Computed values

formula, system, theory, longest Al–C bond in the adsorbed species [Å]
Al(CH3)3 adsorbed on Al-terminated RuAl(100) precovered with 2.5 acac per nm², "1.61 nm² cell, acac: acetylacetonate", rev-vdW-DF2, 2.01